PBE0-D3(BJ)//ωB97X-D3(BJ) predicts that the gas-phase dissociative ionization e⁻ + MoO(Me-amd)2 → MoO(Me-amd)⁺ + Me-amd + 2 e⁻ (Me-amd: N,N'-dimethylacetamidinato) (remark: not checked against measurements) has an Eth (thermochemical, 0 K) of 10.87 eV.
ωB97M-V//ωB97X-D3(BJ) gives the electron-impact fragmentation of PtI3 gas into the cation PtI2⁺ and the atomic anion I⁻ (remark: not checked against measurements) an Eth (thermochemical, 0 K) of 7.52 eV.
PBE0-D3(BJ)//ωB97X-D3(BJ) predicts that the gas-phase dissociative ionization e⁻ + ZnMe2(NMe3) → ZnMe(NMe3) + CH3⁺ + 2 e⁻ (remark: not checked against measurements) has an Eth (thermochemical, 0 K) of 13.05 eV.
ωB97M-V//ωB97X-D3(BJ) gives the gas-phase EI fragmentation pathway C6F12O + e⁻ → CF3CF2C(O)C(CF3)2 + F⁺ + 2e⁻ (parent molecule: perfluoro(2-methyl-3-pentanone)) an Eth (thermochemical, 0 K) of 21.87 eV.
r2SCAN-D4//ωB97X-D3(BJ) predicts that the gas-phase EI fragmentation pathway TiCl3I + e⁻ → TiCl3 + I⁺ + 2e⁻ (remark: not checked against measurements; includes a large, rough spin-orbit shift) has an Eth (thermochemical, 0 K) of 13.07 eV.
ωB97M-V//ωB97X-D3(BJ) predicts that the gas-phase dissociative electron attachment e⁻ + Te(OMe)2 → Te(OMe) + OCH3⁻ (remark: not checked against measurements) has an Eth (thermochemical, 0 K) of 0.83 eV.
ωB97M-V//ωB97X-D3(BJ) gives the gas-phase EI fragmentation pathway FeCl(CO)3 + e⁻ → Fe(CO)3 + Cl⁺ + 2e⁻ (remark: not checked against measurements; a ground state's spin is unsure) an Eth (thermochemical, 0 K) of 16.64 eV.
ωB97M-V//ωB97X-D3(BJ) gives e + Mo(O)H2 → H + Mo(O)H+ + 2e (dissociative ionization, gas phase) (remark: not checked against measurements) an Eth (thermochemical, 0 K) of 10.84 eV.
r2SCAN-D4//ωB97X-D3(BJ) gives e + TaF3Cl → Cl + TaF3+ + 2e (dissociative ionization, gas phase) (remark: not checked against measurements) an Eth (thermochemical, 0 K) of 12.41 eV.
PBE0-D3(BJ)//ωB97X-D3(BJ) predicts that e + Ni(CO)3(N2) → N2 + Ni(CO)3+ + 2e (dissociative ionization, gas phase) (remark: not checked against measurements; the double hybrid and the other functionals disagree) has an Eth (thermochemical, 0 K) of 8.13 eV.
ωB97M-V//ωB97X-D3(BJ) gives the gas-phase dissociative electron attachment e⁻ + WCl5(NEtMe) → WCl5 + NEtMe⁻ (remark: not checked against measurements) an Eth (thermochemical, 0 K) of 1.36 eV.
PBE0-D3(BJ)//ωB97X-D3(BJ) gives e + GaHCl2 → H + GaCl2+ + 2e (dissociative ionization, gas phase) (remark: not checked against measurements) an Eth (thermochemical, 0 K) of 11.31 eV.